First-principles data

Q: What does r2SCAN+D3(BJ) give for monoclinic ordered WSe0.5Te1.5 (Pm, #6) (+0.75% biaxial strain in the (001) plane)?
A: The electronic DOS in a window of about ±0.2 eV centered on the Fermi energy is 0.173 states/eV per atom, the E_strained − E_unstrained is 1.643 meV atom⁻¹ and the avg. in-plane stress (+ = tension) is 1.384 GPa.

Q: What does vdW-DF-cx give for delafossite PdCoO2 (R-3m)?
A: The electronic DOS in a window of about ±0.2 eV centered on the Fermi energy is 0.213 states/eV per atom and the Fermi velocity averaged over the Fermi surface is 4.114 10⁵ m/s.

Task: estimate the DFT (r2SCAN) result for monoclinic NbAlCN (C2/m, #12).
Answer: electronic DOS in a window of about ±0.2 eV centered on the Fermi energy 0.252 states/eV per atom

Task: estimate the DFT (LDA) result for PtGe3Ni2Si3 (Amm2) (at 4 GPa) (remark: doubtful).
Answer: electronic DOS in a window of about ±0.2 eV centered on the Fermi energy 0.384 states/eV per atom

Task: estimate the r2SCAN-L result for V3IrN (Pm-3m).
Answer: electronic DOS in a window of about ±0.2 eV centered on the Fermi energy 0.786 states/eV per atom

Q: What does DFT (PBEsol) give for tetragonal LuSi2 (I4_1/amd, #141)?
A: The electronic DOS in a window of about ±0.2 eV centered on the Fermi energy is 0.350 states/eV per atom.

Q: What does r2SCAN-L give for Y3ScIn4 (Im-3m) (on the lattice of Y3ScAl4)?
A: The electronic DOS in a window of about ±0.2 eV centered on the Fermi energy is 0.394 states/eV per atom.

Task: estimate the DFT (r2SCAN) result for tetragonal Cu2Hf (I4/mmm, #139) (on the lattice of HfAu2).
Answer: electronic DOS in a window of about ±0.2 eV centered on the Fermi energy 0.578 states/eV per atom and Fermi velocity averaged over the Fermi surface 2.698 10⁵ m/s

Task: estimate the v2-sregTM result for hexagonal GaV2C (P6_3/mmc, #194).
Answer: electronic DOS in a window of about ±0.2 eV centered on the Fermi energy 0.573 states/eV per atom

Task: estimate the DFT (LDA) result for orthorhombic In5Zn (Cmmm, #65).
Answer: electronic DOS in a window of about ±0.2 eV centered on the Fermi energy 0.450 states/eV per atom

Q: What does DFT (PBEsol) give for CoPtNi2Si5 (Imm2) (+4.5% biaxial strain in the (001) plane, other dimensions held)?
A: The electronic DOS in a window of about ±0.2 eV centered on the Fermi energy is 0.451 states/eV per atom, the E_strained − E_unstrained is 57.40 meV atom⁻¹ and the avg. in-plane stress (+ = tension) is 13.83 GPa.

Q: What does DFT (r2SCAN) give for rhombohedral In5N4Sb (R3m, #160)?
A: The electronic DOS in a window of about ±0.2 eV centered on the Fermi energy is 0.118 states/eV per atom.

Q: What does DFT (PBEsol) give for AgGaS2 (R-3m)?
A: The electronic DOS in a window of about ±0.2 eV centered on the Fermi energy is 0.158 states/eV per atom and the Fermi velocity averaged over the Fermi surface is 3.826 10⁵ m/s.

Task: estimate the hybrid DFT (HSE06) result for Pt2Zn (P63/mmc).
Answer: electronic DOS in a window of about ±0.2 eV centered on the Fermi energy 0.449 states/eV per atom

Q: What does hybrid DFT (HSE06) give for rhombohedral InPd4Mn2As (R-3m, #166)?
A: The electronic DOS in a window of about ±0.2 eV centered on the Fermi energy is 0.277 states/eV per atom, the near-EF spin polarization is -19.20 % and the maximum local spin moment is 4.479 Bohr magnetons.

Q: What does DFT (PBEsol) give for tetragonal Au2Ni5Sb (I4/mmm, #139)?
A: The electronic DOS in a window of about ±0.2 eV centered on the Fermi energy is 0.716 states/eV per atom, the G_Hill is 55.68 GPa, the Young's modulus (Voigt–Reuss–Hill average) is 152.6 GPa, the C11 is 270.4 GPa, the C12 is 135.4 GPa and the C13 is 182.4 GPa.